Calculated properties

formula, space group, system, functional, energy relative to the P4mm structure [meV/atom]
cubic PbTiO3, Pm-3m, started as Pm-3m, r²SCAN, 21.34